Simulation summary

| Compound | Symmetry | System | Method | Remark | Result |
|---|---|---|---|---|---|
| Co | P63/mmc | step along [-12-10] (that of faces tilted towards (0001)) on the (10-11) surface, unreconstructed, terrace ending in a close pair of planes, one layer high, from the vicinal (10-12) surface with terraces 5.5 Å wide, lowest-energy edge termination in PBEsol, whose least coordinated atom is Co with 7 neighbours, for the Co atom with 11 neighbours within 2.92 Å | PBEsol | - | outward displacement from the bulk site (normal to the vicinal surface) 0.05 Å; mean change in its bond lengths from the bulk -0.3 %; centre of its occupied d states (relative to the Fermi level) -2.12 eV; atomic magnetic moment 1.54 μB |
| GeTe | #160 | (0001) facet, polar rhombohedral structure, 18.4 Å slab, relaxed in the 1×1 cell, cut between atomic planes 2.24 Å apart, with Ge outermost on one side and Te on the other, on the side cut with Ge outermost, for the outermost Ge atom | r²SCAN | may depend on the slab's thickness | outward displacement from the bulk site 0.15 Å; lateral displacement from the bulk site 0.00 Å; Bader charge 0.32 e; shortest Ge-Te distance 2.811 Å |
| HfO2 | #14 | (101) facet, baddeleyite structure, a < b < c, β = 100°, 16.8 Å slab, relaxed in the 1×1 cell, cleaved between atomic planes 1.10 Å apart, O-terminated on both sides, for the O atom 0.21 Å below the outermost atom | r²SCAN | - | outward displacement from the bulk site -0.03 Å; lateral displacement from the bulk site 0.18 Å; Bader charge -1.32 e; shortest O-Hf distance 2.039 Å |